DFT results

Formula  System  Functional  Interlayer binding energy of the bilayer [J/m^2]
At₂Pb  two-dimensional (2D) nanosheet, two stacked monolayers, same orientation, astatine above deeper-lying astatine  rVV10  0.281
Bi₂Po₃  two-dimensional (2D) nanosheet, bilayer, 180° twist, Po above subsurface Po  r2SCAN+D3(BJ)  0.379
O₃SnZn  two-dimensional (2D) nanosheet, two monolayers in the same orientation, oxygen above zinc  BEEF-vdW  0.246
ordered GaTe₀.₅Se₀.₅  two-dimensional (2D) nanosheet, bilayer, one layer rotated by 180°, Se directly above Te  PET-MAD-S 1.6+D3(BJ) (machine-learned potential)  0.165
Bi₂Po₂S  two-dimensional (2D) nanosheet, parallel bilayer, Po-on-Po stacking  r2SCAN+D3(BJ)  0.228
ordered Ga₀.₅Al₀.₅Se₀.₅S₀.₅  two-dimensional (2D) nanosheet, two monolayers in the same orientation, selenium above sulfur  DFT (LDA)  0.077
HfSSe  sheet, two layers, turned 180°, Se over Hf  PET-OMat-S+D3(BJ) (machine-learned potential)  0.364
GaInSSe₂  two-dimensional (2D) nanosheet, two monolayers in the same orientation, selenium above indium  CHGNet 0.3.0+D3(BJ) (machine-learned potential)  0.388
BSe  two-dimensional (2D) nanosheet, parallel bilayer, Se-on-Se stacking  r2SCAN+D3(BJ)  0.204
PSi  two-dimensional (2D) nanosheet, two monolayers in the same orientation, phosphorus above silicon  DFT (LDA)  0.173
CaClSTl  two-dimensional (2D) nanosheet, two monolayers in the same orientation, thallium above chlorine  r2SCAN+rVV10  0.110